{"compound": "a-HfO2 slab with 6.7 surface OH per nm²", "system": "reaction Hf(NMe2)4 → HfC8H24N4(H)* (in which the surface's O-H bond parts, with what it took from the surface in brackets; Hf(NMe2)4 = tetrakis(dimethylamido)hafnium) at a full inhibitor layer of 1-hexyne (bound by BuCCH + OH* → C6H9* + H2O; 5.0 per nm²), less one molecule per cell,, 10 Pa gas pressure, 1.19 nm² cell", "method": "transition-state theory on rev-vdW-DF2//r2SCAN+rVV10", "remark": "not checked against measurements; from a constrained structure, not a true saddle; one patch of a glass that a learned potential made; the top may be a constrained point on the way into the layer; with estimated vibrations", "Arrhenius activation energy at 250 °C, relative to the adsorbed state [eV]": 0.60, "log10(k/s⁻¹) from the adsorbed state at 250 °C": 1.7, "log10(k_−1/s⁻¹) for the reverse step at 250 °C": 9.3, "base-10 logarithm of the per-site forward rate in s⁻¹ at 250 °C, assuming no reverse reaction": -7.7}